First-principles data

NH<sub>4</sub>Cu<sub>2</sub>F<sub>5</sub> (space group Cc); a study of an altermagnet's splitting in HSE06 (with r²SCAN's k-mesh correction) (remark: from a coarse k-mesh); mean altermagnetic splitting in HSE06 0.071 eV
ThSnOS2 (space group P4/nmm), compare: mixture; LDA; calculated band gap in LDA 0.36 eV
CsRbBe<sub>2</sub>O<sub>3</sub> (space group C2/m); r²SCAN+rVV10; net magnetic moment 0.0 μB/atom
LiFe5S8 (space group P-42m); r2SCAN; density 3.08 g/cm³; cohesive energy 4.06 eV/atom
Mg<sub>2</sub>FeWO<sub>6</sub> (space group R32); r²SCAN+U; volume 11 Å³/atom
RhIr2Te3Cl3 (space group C2/m); HSE06; calculated least direct gap 1.74 eV
BaMgTl (space group P6<sub>3</sub>/mmc); r2SCAN; volume 34 Å³/atom
Li<sub>2</sub>ZnPb (space group F-43m); r2SCAN; volume 18 Å³/atom